r2SCAN molecular dynamics run on gallium antimonide in F4̄3m, #216, struck Sb lattice atom, PKA bonded to 4 Ga, 144-atom supercell, T = 0 K, recoil about 3° off [100] and 52° from the direction to a bonded neighbor, impact parameter 2.0 Å with the Ga atom 4.7 Å ahead finished: max. PKA displacement (E_PKA = 6.91 eV) = 1.87 angstrom, max. PKA displacement (E_PKA = 8.29 eV) = 2.37 angstrom, max. PKA displacement (E_PKA = 9.95 eV) = 3.14 angstrom, max. PKA displacement (E_PKA = 11.9 eV) = 3.66 angstrom, max. PKA displacement (E_PKA = 13.1 eV) = 4.25 angstrom, max. PKA displacement (E_PKA = 14.3 eV) = 4.97 angstrom
r2SCAN molecular dynamics run on tungsten disulfide, struck S lattice atom, 2H polytype, 3-fold W-coordinated, 150-atom supercell at 0 K, r2SCAN+rVV10 lattice constants, recoil along [-0.18 -0.82 1 0.12], 50° from the nearest bond direction, impact parameter 0.8 Å to the W atom 3.9 Å ahead finished: max. PKA displacement (E_PKA = 6.91 eV) = 1.31 angstrom, max. PKA displacement (E_PKA = 9.95 eV) = 1.63 angstrom, max. PKA displacement (E_PKA = 10.9 eV) = 1.93 angstrom, max. PKA displacement (E_PKA = 11.9 eV) = 2.23 angstrom